Calculated properties

Formula & Symmetry & Case & Functional & Result \\
\hline
barium orthothiosilicate & Pnma & - & HSE06 & theoretical minimum direct energy gap 4.09 eV; theoretical SOC-corrected band gap 4.08 eV \\
Ba$_{2}$Ta$_{2}$O$_{7}$ & Cmcm & - & r²SCAN & mass density 7.64 g/cm3; E$_{compound}$ − E$_{competing}$ phases 14 meV/atom; cohesive energy 6.89 eV/atom \\
rock-salt TiC & Fm-3m & (100) surface & RPBE & energy of hydrogen adsorption with the revised Perdew–Burke–Ernzerhof (RPBE) functional -0.39 eV \\
W$_{15}$MnB$_{16}$ & C2 & - & r²SCAN & rigidity modulus 203 GPa; modulus of elasticity 510 GPa \\